DFT results

According to DFT (r2SCAN), Cd4Al6O12S (I-43m) has a ΔHf of -2.56 eV/atom.

At the r²SCAN with independent particles and G0W0's gap level, CrVO4-type indium orthophosphate shows a high-frequency dielectric constant ε∞ in the independent-particle approximation of 2.76.

At the DFT (r2SCAN) level, Ta4GeP (P4/mcc) shows a calculated energy band gap of 0.00 eV.

According to DFT (r2SCAN), SrPtGe (Pnma) has a V/N of 21.6 Å³/atom.